Relaxed structures from a DFT study of the aqueous cleavage of the Si-C bond of Si(OH)3-CH3 (a cluster model of a low-k organosilicate) by water; 2 further explicit waters

They can include metastable forms and fragments. Learned potentials proposed many of the starting structures.

The reactants' complex (1 C, 12 H, 6 O and 1 Si atoms, singlet), relaxed in B3LYP-D4 in a continuum of water:
20
pbc="F F F"
O 0.896 -0.509 -1.645
Si -0.412 0.368 -1.181
O -1.494 -0.636 -0.393
O -0.035 1.52 -0.075
C -1.163 1.152 -2.668
O 2.452 -1.317 0.437
O 1.071 0.348 2.147
O -1.228 -1.073 2.334
H 1.5 -0.847 -0.933
H -1.414 -0.937 1.375
H -1.749 -1.456 -0.842
H -0.444 1.827 -3.16
H -1.467 0.385 -3.397
H -2.055 1.736 -2.392
H 2.085 -0.73 1.141
H 3.377 -1.046 0.339
H 1.388 0.787 2.951
H 0.396 1.226 0.764
H 0.256 -0.159 2.401
H -1.96 -0.639 2.798

The products' complex (1 C, 12 H, 6 O and 1 Si atoms, singlet), relaxed in B3LYP-D4 in a continuum of water:
20
pbc="F F F"
O 1.019 -0.759 -3.224
Si 0.865 -0.178 -1.697
O -0.405 0.82 -1.495
O 2.238 0.687 -1.43
C 0.654 1.516 1.846
O 0.745 -1.522 -0.785
O -0.86 -1.624 1.422
O -2.543 -0.073 -0.152
H 1.289 -0.144 -3.922
H -1.236 0.484 -1.061
H 2.26 1.266 -0.653
H -0.427 1.392 1.686
H 0.839 1.871 2.87
H 1.045 2.251 1.126
H 0.195 -1.535 0.035
H -3.146 -0.64 -0.655
H -1.099 -2.515 1.721
H -0.515 -1.171 2.208
H -2.076 -0.678 0.468
H 1.158 0.551 1.695

An intermediate (1 C, 12 H, 6 O and 1 Si atoms, singlet), relaxed in B3LYP-D4 in a continuum of water:
20
pbc="F F F"
O -0.273 -1.549 1.048
Si 0.417 -0.911 -0.238
O -0.332 -0.183 -1.366
O 1.98 -1.207 -0.203
C 0.728 1.741 1.53
O 3.601 -0.371 -2.057
O -2.984 0.243 -1.005
O -2.81 -1.114 1.342
H -1.271 -1.396 1.2
H -2.024 0.106 -1.221
H 2.585 -0.872 -0.942
H 1.252 1.744 0.561
H 1.154 0.969 2.187
H 0.858 2.727 1.998
H 3.395 -0.75 -2.928
H 3.543 0.59 -2.186
H -3.017 -0.592 0.521
H -3.472 -0.222 -1.701
H -2.983 -0.509 2.081
H -0.346 1.555 1.379
